Q: What does HISS give for the (010) surface plane of monoclinic ZnSnPSb (Cc, monoclinic) (thickness t = 12.7 Å)?
A: The calculated direct gap Eg,dir is 1.573 eV.

Task: estimate the mBEEF result for a 2D sheet of rhombohedral SrI₂ (strontium iodide) (R3̄m, rhombohedral) (layer number N = 1).
Answer: ionization potential 7.51 eV

Q: What does r2SCAN give for the (100) surface plane of tetragonal ScNbSi (P4/nmm, tetragonal) (thickness t = 9.6 Å)?
A: The D(E) averaged from about 0.2 eV below to about 0.2 eV above EF is 1.054 states/eV per atom.

Q: What does HSE06 give for the (010) surface plane of monoclinic CdGePAs (Cc, monoclinic) (thickness t = 16.5 Å)?
A: The calculated direct gap Eg,dir is 1.577 eV.

Task: estimate the r2SCAN+rVV10+SOC result for a 2D sheet of monoclinic ZrPtSe₄ (C2/m, monoclinic) (layer number N = 1).
Answer: ionization potential 5.47 eV

Task: estimate the r2SCAN+SOC result for the (001) surface of SrCa4Ag2 (P21/m) (8.2 Å film).
Answer: γ_surf 0.54 J m-2

Task: estimate the HSE06 result for the (110) surface plane of tetragonal NbV₅W₄ (P4/mmm, tetragonal) (thickness t = 6.5 Å).
Answer: workfunction 4.96 eV

Task: estimate the BEEF-vdW result for the (110) surface plane of tetragonal Fe₅AlSi₄ (P4/mmm, tetragonal) (thickness t = 7.8 Å) (remark: doubtful: it includes the strain energy of another functional's geometry).
Answer: γ_surf 2.15 J m-2